Calculated properties

Task: estimate the DFT-HSE06 result for Fe on Sn's site in rutile SnO2 in P42/mnm (charge +1, spin 3/2, about D2h symmetry, nucleus: Sn with 6 O at 2.04 to 2.12 Å, 3.17 Å from the atom with the most spin, mean of 2 alike) (remark: the ground state is unsure; the isotropic part lacks core polarization).
Answer: isotropic ¹¹⁹Sn hyperfine coupling constant A_iso -84.1 MHz and A_dip(¹¹⁹Sn) (A∥ = A_iso + 2A_dip) -3.90 MHz